DFT results

| Crystal | Case | Functional | Remark | Result |
|---|---|---|---|---|
| substrate-free HfO2 film 6 cation layers thick, cut parallel to the (110) plane of the tetragonal P42/nmc crystal | indices based on a 3.6 × 3.6 × 5.2 Å unit cell, F substituted for 1 O per 26 Å² on each face, 2 F per O removed | r2SCAN+rVV10 | not checked against measurements; it may have no barrier to the lower form; only metastable | surface formation energy (mean of both faces, relative to the crystal and free HF and H2O at 0 K) 0.55 J m-2; formation energy relative to bulk monoclinic P21/c and gas-phase HF and H2O at 0 K 275.9 meV per cation; E − E_min (E_min: lowest energy found for this film) 207 meV per cation; size of the vacuum-level shift from one face to the other 0.13 eV |
| free-standing Hf0.5Zr0.5O2 slab (parent phase: monoclinic P21/c, orientation: (010), cation layers: 6) | alternating Hf and Zr planes, 2 O per surface per 27 Å² cell replaced by 2 F each | PBEsol on r2SCAN+rVV10 geometries | not checked against measurements | surface formation energy (mean of both faces, relative to the crystal and free HF and H2O at 0 K) -1.01 J m-2; formation energy relative to bulk monoclinic P21/c and gas-phase HF and H2O at 0 K -280.3 meV per cation; ΔE_rxn per O exchanged for 2 F (clean-slab reference, HF consumed, H2O formed, negative if favored) -1.998 eV; size of the vacuum-level shift from one face to the other 0.02 eV |
| free-standing ZrO2 slab (parent phase: monoclinic P21/c, orientation: (001), cation layers: 6) | O-to-N exchange at 3:2, 1× per face per 27 Å² cell | r2SCAN+rVV10 | not checked against measurements | surface formation energy (mean of both faces, relative to the crystal and free NH3 and H2O at 0 K) 5.08 J m-2; formation energy relative to bulk monoclinic P21/c and gas-phase NH3 and H2O at 0 K 1419.3 meV per cation; E_sub per 2 N replacing 3 O (bare film reference, NH3 source, H2O by-product, negative if favorable) 5.457 eV; size of the vacuum-level shift from one face to the other 0.00 eV; IP − IP_bare (each from the bulk valence band edge and averaged over both faces) 0.28 eV |